DFT results

| Compound | Space group | System | Functional | Wavenumber of the lowest-lying optical phonon at the Brillouin zone centre (negative if imaginary) [cm-1] |
|---|---|---|---|---|
| Sc3AlN4 | P-43m, #215 | +0.75% uniaxial strain along [110] | PBEsol | 219.5 |
| RbO4Cl | F-43m, #216 | on the lattice of CsO4Cl | PET-OMat-S (machine-learned potential) | -60.26 |
| Ge9Si | R3m, #160 | - | PET-MAD-S 1.6 (machine-learned potential) | 43.85 |
| YLuTa2O8 | P2, #3 | - | MACE-MPA-0+D3(BJ) (machine-learned potential) | 94.75 |
| InAlSb2 | P3m1, #156 | on the lattice of InGaSb2 | PET-OMat-S (machine-learned potential) | 37.04 |
| Cs2IBr | Fm-3m | +1.6% biaxial strain in the (001) plane, other dimensions held | PBE | 39.21 |
| CdHgSe2 | P3m1, #156 | +2.4% uniaxial strain along [1-100], other dimensions held | PBE | 28.86 |
| SiO2 | P6322 | at 6 GPa | non-SCC DFTB (tight binding) | -53.12 |
| MoAg | Cmmm, #65 | +2.25% shear strain between [010] and [100] | r²SCAN | 66.06 |
| Mg6N2PSb | P4/mmm, #123 | - | PBEsol | 128.0 |
| defect chalcopyrite CdIn2Te4 | I-4 | - | PBEsol | 45.19 |
| beta-molybdenum digermanide | - | +1% biaxial strain in the (001) plane | CHGNet 0.3.0 (machine-learned potential) | -27.83 |
| CdZnSeTe | P3m1, #156 | +1.6% uniaxial strain along [11-20] | PBEsol | 33.30 |
| LiCrRu2 | Fm-3m | +1% biaxial strain in the (001) plane | r²SCAN | 102.4 |
| double perovskite BYNO | - | - | LDA | -111.6 |
| SnSiO4 | C2, #5 | - | MACE-MPA-0 (machine-learned potential) | 45.37 |
| HgZn3S4 | Pm, #6 | at 3 GPa | PBEsol | 22.86 |
| Ti2TaNbN4 | R3m, #160 | - | PET-OMAD-S (machine-learned potential) | 109.8 |
| NbS2 (niobium disulfide) | - | two-dimensional crystal | WC | 213.1 |
| Sc4InN5 | C2/m, #12 | - | PET-OMat-S+D3(BJ) (machine-learned potential) | 131.7 |
| In3Ga3PSb5 | Cm, #8 | - | PET-OMAD-S (machine-learned potential) | 33.42 |
| NbRh3 | Pm-3m, #221 | - | PBEsol | 156.7 |
| Cr3Fe3Ge2 | P-6m2, #187 | - | MACE-MPA-0 (machine-learned potential) | 61.97 |
| CuAu-I ordered InGaAs2 | P-4m2, #115 | -1.5% biaxial strain in the (001) plane | PET-MAD-S 1.6 (machine-learned potential) | 65.05 |